Calculated properties

HfIn2Sn in I-4m2 / r2SCAN meta-GGA (remark: without LO-TO splitting) / ω_max(Γ) 147 cm⁻¹